Calculated properties

gas-phase dissociation WO(NMe2)2⁻ → WO(NMe2) + NMe2⁻ / ωB97M-V//ωB97X-D3(BJ) (remark: not checked against measurements) / E_diss at 0 K 4.05 eV
gas-phase fragmentation pathway [CrO]⁺ → [O]⁺ + Cr / ωB97M-V//ωB97X-D3(BJ) (remark: not checked against measurements) / E_diss at 0 K 9.98 eV
gas-phase dissociation InMe3(PH3)⁺ → InMe3 + PH3⁺ / ωB97M-V//ωB97X-D3(BJ) (remark: not checked against measurements) / E_diss at 0 K 2.50 eV
gas-phase dissociation CoCp2⁺ → CoCp⁺ + Cp / ωB97M-V//ωB97X-D3(BJ) (remark: not checked against measurements; the double hybrid and the other functionals disagree) / E_diss at 0 K 4.68 eV
[SiF3(SH)]⁻ (loose complex) → F⁻ + SiF2(SH) in the gas phase / ωB97M-V//ωB97X-D3(BJ) (remark: not checked against measurements) / E_diss at 0 K 3.55 eV
gas-phase dissociation TeEtF⁻ → TeF + C2H5⁻ / ωB97M-V//ωB97X-D3(BJ) (remark: not checked against measurements) / E_diss at 0 K 3.42 eV
bond cleavage in gaseous SrCl2⁻ yielding SrCl⁻ and a neutral Cl atom / ωB97M-V//ωB97X-D3(BJ) (remark: not checked against measurements) / E_diss at 0 K 4.76 eV
the gas-phase dissociation SiMe3(SH)⁺ → SiMe3 + SH⁺ / ωB97M-V//ωB97X-D3(BJ) (remark: not checked against measurements) / E_diss at 0 K 5.52 eV
the gas-phase dissociation Ru(allyl)2⁺ → Ru(allyl) + allyl⁺ / ωB97M-V//ωB97X-D3(BJ) (remark: not checked against measurements; unsure, as CCSD(T) disagrees) / E_diss at 0 K 4.60 eV
gas-phase dissociation ZrCpCl3⁻ → ZrCl3⁻ + Cp / ωB97M-V//ωB97X-D3(BJ) (remark: not checked against measurements; a ground state's spin is unsure) / E_diss at 0 K 3.98 eV
gas-phase dissociation TaMeCl2⁺ → TaCl2⁺ + CH3 / ωB97M-V//ωB97X-D3(BJ) (remark: not checked against measurements) / E_diss at 0 K 3.68 eV
gas-phase dissociation ZnMe(NSi2H6)⁻ → Zn(NSi2H6) + CH3⁻ / ωB97M-V//ωB97X-D3(BJ) (remark: not checked against measurements) / E_diss at 0 K 3.38 eV
gas-phase elimination of an atomic bromine anion from SiHClBr⁻ to leave SiHCl / ωB97M-V//ωB97X-D3(BJ) (remark: not checked against measurements) / E_diss at 0 K 1.78 eV
dissociation of ZrF⁻ into Zr⁻ and F in the gas phase / ωB97M-V//ωB97X-D3(BJ) (remark: not checked against measurements; an atom's spin-orbit lowering may be too small) / E_diss at 0 K 6.85 eV
gas-phase dissociation SiH(NMe2)⁺ → SiH + NMe2⁺ / ωB97M-V//ωB97X-D3(BJ) (remark: not checked against measurements; a ground state's spin is unsure; the ion is taken intact, though it has a lower isomer) / E_diss at 0 K 4.82 eV
the gas-phase dissociation SnH2(py)⁺ → SnH(py) + H⁺, py: pyridine / ωB97M-V//ωB97X-D3(BJ) (remark: not checked against measurements) / E_diss at 0 K 9.37 eV